{"compound": "NH4Gd(C2O4)2·H2O", "space_group": "P2/c", "method": "r2SCAN+rVV10", "highest phonon frequency [cm-1]": 3565, "highest longitudinal phonon frequency at gamma [cm-1]": 3565, "mean phonon frequency [cm-1]": 921, "Debye temperature of the mean phonon frequency [K]": 1767, "widest phonon gap [cm-1]": 1422, "zero point energy [meV/atom]": 171.3}
{"compound": "Ge3O4", "space_group": "P42/mbc", "system": "at a temperature of 600 K", "method": "r²SCAN", "median free path (heat carriers) [nm]": 35, "median speed (heat carriers) [km/s]": 2.9, "median lifetime (heat carriers) [ps]": 11}
{"compound": "SnCoS", "space_group": "P21/c", "method": "r²SCAN", "mean phonon frequency (Co) [cm-1]": 239, "mean phonon frequency (Sn) [cm-1]": 133, "mean phonon frequency (S) [cm-1]": 308}
{"compound": "AgAsSe3F6", "space_group": "C2/m", "method": "r2SCAN+rVV10", "remark": "without LO-TO splitting", "highest zone-center phonon frequency [cm-1]": 695}
{"compound": "SnS (tin monosulfide)", "space_group": "P212121", "system": "at a temperature of 300 K", "method": "r2SCAN+rVV10", "median free path (heat carriers) [nm]": 26, "median speed (heat carriers) [km/s]": 1.6, "median lifetime (heat carriers) [ps]": 16}
{"compound": "sternbergite (Fe2AgS3)", "space_group": "Cmce", "method": "HSE06", "electronic permittivity": 7.83, "refractive index": 2.80, "birefringence": 0.519, "reflectance below the gap": 0.224, "electronic polarisability [Å³ per formula unit]": 20.5}
{"compound": "YP5 (yttrium pentaphosphide)", "space_group": "P21/m", "system": "conduction electrons", "method": "r2SCAN + SOC", "remark": "The undoped crystal's own electrons and holes change the coefficient by 10 μV/K or more up to 10¹⁹ per cm³ at 600 K and up to 10¹⁹ at 900 K, and the second set's often at heavier doping and lower temperature too. Those values hang on the gap, and on giving electrons and holes the same relaxation time. r2SCAN usually makes a gap too narrow. HSE06 gives these bands a gap of 0.70 eV", "Seebeck coefficient at 600 K (doping 1e+18 per cm³) [μV/K]": -207, "Seebeck coefficient at 600 K (doping 1e+19 per cm³) [μV/K]": -298, "Seebeck coefficient at 600 K (doping 1e+20 per cm³) [μV/K]": -136}
{"compound": "Sr3SeS2", "space_group": "P-3m1", "method": "r2SCAN+rVV10", "highest phonon frequency [cm-1]": 280, "highest longitudinal phonon frequency at gamma [cm-1]": 280, "mean phonon frequency [cm-1]": 148, "Debye temperature of the mean phonon frequency [K]": 285, "widest phonon gap [cm-1]": 0, "zero point energy [meV/atom]": 27.6}
{"compound": "CaSr2P4", "space_group": "Fdd2", "method": "r2SCAN and r2SCAN+rVV10", "static dielectric constant": 15.8}
{"compound": "AuGeAs", "space_group": "C2", "system": "at 300 K", "method": "r²SCAN", "median free path (heat carriers) [nm]": 180, "median speed (heat carriers) [km/s]": 1.9, "median lifetime (heat carriers) [ps]": 82}
{"compound": "C49 titanium disilicide", "method": "r²SCAN", "superconducting temperature at other mu star (0.10) [K]": 0.00, "superconducting temperature at other mu star (0.16) [K]": 0.00}
{"compound": "W2Zn2SrBa3O12", "space_group": "R3m", "method": "r²SCAN", "largest longitudinal e [C/m²]": 0.38, "largest longitudinal d [pC/N]": 2.1, "largest shear d [pC/N]": 3.7, "size of hydrostatic d [pC/N]": 0.3, "largest longitudinal g [mV m/N]": 6.6, "largest thickness coupling k2 [%]": 0.2}
{"compound": "thiogallate-type cadmium aluminum selenide", "experimental value": "density 4.54 g/cm³ (defect chalcopyrite)", "method": "r2SCAN+rVV10", "energy above hull [meV/atom]": 0.0, "cohesive energy [eV/atom]": 3.76, "density [g/cm³]": 4.48}
{"compound": "AgBa2SbO6", "space_group": "I4/m", "system": "conduction electrons", "method": "r2SCAN + SOC", "remark": "The undoped crystal's own electrons and holes change the coefficient by 10 μV/K or more up to 10¹⁸ per cm³ at 600 K and up to 10¹⁹ at 900 K, and the second set's often at heavier doping and lower temperature too. Those values hang on the gap, and on giving electrons and holes the same relaxation time. r2SCAN usually makes a gap too narrow. HSE06 gives these bands a gap of 1.86 eV", "Seebeck coefficient at 900 K (doping 1e+18 per cm³) [μV/K]": -240, "Seebeck coefficient at 900 K (doping 1e+19 per cm³) [μV/K]": -457, "Seebeck coefficient at 900 K (doping 1e+20 per cm³) [μV/K]": -437, "Seebeck coefficient at 900 K (doping 1e+21 per cm³) [μV/K]": -239}
{"compound": "SrLiN", "space_group": "P42/mmc", "method": "r²SCAN", "mean on site force constant (Li) [N/m]": 74, "mean on site force constant (Sr) [N/m]": 109, "mean on site force constant (N) [N/m]": 104}
{"compound": "Ag2InGaS4", "space_group": "I-4", "method": "r²SCAN", "rms displacement at 298 K (S, c) [Å]": 0.128, "rms displacement at 298 K (S, perpendicular to c) [Å]": 0.117}